Computed values

The (11-20) surface of VGaO2 (R-3m) (6.9 Å film) was studied in PET-MAD-S 1.6 (machine-learned potential), where its E_surf equals 1.5 J/m^2.

A Vac_Sr× center (site 2 of 3) in Ca1 Fe4 O12 Sr3 (P4/mmm) (40-atom cell) was studied in HSE (remark: doubtful), where its net spin magnetisation per cell equals 30 μB.

A (0001)-oriented surface of potassium hexachloroniobate(IV) (P3̄m1) (11.3 Å film) was studied in OFR2, where its workfunction equals 3.9 eV.

Within r²SCAN, Ge substituting for Sn in cubic BaSnO3 (Pm-3m) (1 in 8) is found to have a cell length a of 4.105 Å, a mean dopant-site bond length (CN = 6) of 1.961 Å and a relative variation of the volume per atom of -1.906 %.

Within HSE, an I_Se center in Cd1 Cu2 S2 Se2 Si1 (Fmm2) (1 in 8) is found to have a ΔE_sub of 2.3 eV.

An In_Au center in Au1 Ni2 Se3 (P3̄m1) (1 in 6) was studied in r²SCAN, where its cell length a equals 7.020 Å, its cell parameter along the c axis equals 5.076 Å, its mean dopant-site bond length (CN = 6) equals 2.819 Å and its relative variation of the volume per atom equals 0.718 %.

Within vdW-DF, a Pd_Hf× center in Hf2 Pd9 V1 (P4/mmm) (24-atom cell, from the pure elements) (remark: doubtful: it includes the strain energy of another functional's geometry) is found to have a formation energy of 2.5 eV.

A Pt_Au center in Au1 Ga1 (Pnma) (1 in 16) was studied in HSE, where its ΔE_sub equals -1.3 eV.

Ge1 S1 Se2 Sn1 (P2₁) was studied in HSE (remark: doubtful: it includes the strain energy of another functional's geometry), where its formation energy referenced to the P21/c phases of SnGeSe₃ and SnGeS₃ equals 3.070 meV/atom.

A neutral Br vacancy in a sheet of ZrSHBr (48-atom cell) was studied in HISS, where its calculated occupied-unoccupied gap equals 1.273 eV, its net spin magnetisation per cell equals 1 μB and its maximum spin magnetic moment on a single atom equals 0.081 μB.

the Fe3 La1 Ta2 (1 1 0) surface (P4/mmm) (4.3 Å film) was studied in r²SCAN, where its D(E) averaged from about 0.2 eV below to about 0.2 eV above E_F equals 0.825 states/eV per atom, its spin polarization near the Fermi level equals -23.81 % and its maximum spin magnetic moment on a single atom equals 2.396 μB.

A neutral Zn vacancy in MgCd2ZnTe4 (Pmm2) (32-atom cell) was studied in r²SCAN, where its calculated largest eigenvalue gap in the neighborhood of the Fermi level equals 1.733 eV and its calculated occupied-unoccupied gap equals 0.000 eV.